Compound & System & Method & Remark & Result \\
\hline
monoclinic HfO$_{2}$($\bar{1}$11) hydroxylated to 2.3 terminal OH/nm² and 2.3 bridging OH/nm² & reaction O-H* + InCp → O-In* + CpH (first ligand exchange), calculated in a cell of 1.31 square nanometers & r²SCAN+rVV10 & - & zero-point energy correction to the adsorption energy before reaction 0.03 eV \\
non-crystalline Si$_{3}$N$_{4}$ with areal densities of 4.3 fluorine atoms/nm² and 4.3 NH groups/nm² & etch step (*N)2SiF2 + H(g) → (*N)SiHF2 + *N• (H• breaking the Si-N back bond, from the Si side; once the site has reacted with 1 HF), cleaving the 1.74 Å bond of one Si at the site, initially bound to F (1.58, 1.58 Å) and N (1.72, 1.74 Å), 1.16 nm² slab cell & r²SCAN+rVV10 & one patch of a glass that a learned potential made; one site of one small amorphous model; the surface is metastable, as it has a lower form & ZPE correction to the reactant adsorption energy 0.04 eV \\
clean AlN(10$\bar{1}$0) surface & etch step *Al + *NH2 + HF(g) → *Al-F + NH3(g) (HF turning NH2 into NH3; once the site has reacted with 2 HF), computational cell spanning 0.93 nm² in the surface plane & r²SCAN+rVV10 & - & ZPE correction to the reactant adsorption energy 0.07 eV; ZPE correction to the reaction energy (separated reactants → separated products) -0.01 eV \\
wurtzite-type ZnO(10$\bar{1}$0), clean surface & ligand transfer O* + CH3COCl → O-CO(CH3)* + Cl*, which hands Cl to a top Zn atom (originally bonded to 3 O), simulation cell with a 1.34 nm² cross-section parallel to the surface & r²SCAN+rVV10 & - & zero-point correction to the adsorption energy before reaction 0.03 eV; zero-point contribution to the reaction energy, referenced to the separated reactants and taken to the product 0.06 eV \\
clean TiO$_{2}$(110) (rutile) & etch step CHF3(g) → CHF2 (on 1 O and 1 Ti) + F (on 1 Ti) (CHF3 breaking its C-F bond), simulation cell with a 1.15 nm² cross-section parallel to the surface & r²SCAN+rVV10 & sensitive to the slab's thickness & zero-point correction to the adsorption energy before reaction 0.03 eV; zero-point contribution to the reaction energy, referenced to the separated reactants and taken to the product 0.01 eV \\
Si(100)-(2×1):H (one H per dimer atom) & reaction Si-H* + Al(OiPr)3 → Si-Al(OiPr)2* + iPrOH (ligand exchange on a hydrogen-ended surface), calculated in a cell of 1.18 square nanometers & r²SCAN+rVV10 & - & zero-point energy correction to the adsorption energy before reaction 0.00 eV; ZPE correction to the reaction energy from separated reactants to separated products 0.07 eV \\
hydroxylated α-cristobalite SiO$_{2}$(101) with 4.9 single silanols per nm² & reaction O-SiMe3* + Zr(NMe2)4 → O-Zr(NMe2)3* + SiMe3(NMe2) (inhibitor's displacement; following O-H* + SiMe3(NMe2) → O-SiMe3* + HNMe2; the grafted Si is bonded to one O of the surface), cell cross-section 1.63 nm² parallel to the surface & r²SCAN+rVV10 & - & zero-point energy correction to the adsorption energy before reaction 0.00 eV \\
bare Ru(0001) facet & reaction RuO4 → RuO3* + O* (dissociative adsorption), cell cross-section 1.01 nm² parallel to the surface & r²SCAN+rVV10 & - & zero-point energy correction to the adsorption energy before reaction -0.03 eV \\